Formula, Space group, Theory, Bulk modulus K [GPa]
Ca₂MgSbBi, Cmc2₁, DFT (PBEsol), 36